First-principles data

| crystal | symmetry | method | result |
|---|---|---|---|
| rhombohedral Ca2AsPS6 | #146 | HSE06+D3 | density 2.504 g/cm^3; mean distance to the closest neighbouring atom 2.238 Å; a-axis lattice constant 6.568 Å; c-axis lattice parameter 20.15 Å; P–neighbour distance averaged over the 4 closest atoms 2.090 Å; As–neighbour distance averaged over the 4 closest atoms 2.191 Å |
| HfSnSe4 | Cmmm | r2SCAN meta-GGA | density 6.361 g/cm^3; mean distance to the closest neighbouring atom 2.641 Å; a-axis lattice constant 8.930 Å; cell length b 9.098 Å; c-axis lattice parameter 3.940 Å; average distance from the Se site to its 3 nearest neighbors 2.677 Å |
| trigonal SbGa3N2As2 | #156 | r2SCAN meta-GGA | density 6.138 g/cm^3; mean distance to the closest neighbouring atom 2.202 Å; a-axis lattice constant 3.309 Å; c-axis lattice parameter 14.52 Å; average distance from the Sb site to its 4 nearest neighbors 3.026 Å |
| monoclinic YTl2BiSe2S2 | #10 | r2SCAN meta-GGA | density 6.803 g/cm^3; mean distance to the closest neighbouring atom 2.930 Å; a-axis lattice constant 7.216 Å; cell length b 4.135 Å; c-axis lattice parameter 7.969 Å; angle between the a and c axes of the conventional cell 107.6 deg |